[HSE06] SnAu2Y2 (Immm): cell volume per atom = 23.8 Å3/atom
[MEAM (force field)] MoPd4 (R-3m): cell volume per atom = 14.9 Å3/atom
[LDA] TiHf2Se3S3 (P1), at 3 GPa: cell volume per atom = 19.9 Å3/atom
[LDA] ZnAsP (C2): cell volume per atom = 18.9 Å3/atom